Simulation summary

α-cristobalite SiO2(101) with 4.9 single silanols per nm², band of the rock of CH3 bonded to Si (the highest in wavenumber of 3 such; 3 modes per cell) at the reacting site before the step O-SiMe3* + AlMe2(OiPr) → O-AlMe(OiPr)* + SiMe4 (earlier: SiMe3(NMe2) binds at O-H and loses NMe2 as HNMe2), 1.6 nm² cell by GGA-PBEsol (remark: not checked against measurements) -> absolute IR intensity A per cell (E-field perpendicular to the surface) 41 km/mol